| crystal | system | theory | remark | σ_ion (total, electron impact, 50 eV) [Å²] | σ_ion (total, electron impact, 70 eV) [Å²] | σ_ion (total, electron impact, 100 eV) [Å²] | σ_ion (total, electron impact, 200 eV) [Å²] | σ_ion (total, electron impact, 500 eV) [Å²] | σ_ion (total, electron impact, 1000 eV) [Å²] |
|---|---|---|---|---|---|---|---|---|---|
| gaseous FeCpH(CO)2 | name: dicarbonyl(cyclopentadienyl)hydridoiron | binary-encounter-Bethe (BEB) theory on Hartree-Fock orbitals with an ωB97M-V threshold | not checked against measurements; Hartree-Fock's electronic state may differ from DFT's | 17.3 | 18.9 | 19.0 | 15.9 | 9.86 | 6.12 |
| gaseous GeBr | name: bromogermylidyne radical | binary-encounter-Bethe (BEB) theory on Hartree-Fock orbitals with an ωB97M-V threshold | not checked against measurements | 8.31 | 8.11 | 7.36 | 5.30 | 2.88 | 1.69 |
| gaseous Ni(C2H4)(CO) | name: carbonyl(ethylene)nickel | binary-encounter-Bethe (BEB) theory on Hartree-Fock orbitals with an ωB97M-V threshold | not checked against measurements; its ionization threshold is unsure; Hartree-Fock's electronic state may differ from DFT's | 9.49 | 10.6 | 11.0 | 9.73 | 6.39 | 4.08 |
| gaseous HfEt(NMe2) | name: (dimethylamido)(ethyl)hafnium | binary-encounter-Bethe (BEB) theory on Hartree-Fock orbitals with an ωB97M-V threshold | not checked against measurements; Hartree-Fock's electronic state may differ from DFT's; the spin-orbit correction may lower a closed shell slightly too much | 18.6 | 19.2 | 18.3 | 14.2 | 8.20 | 4.94 |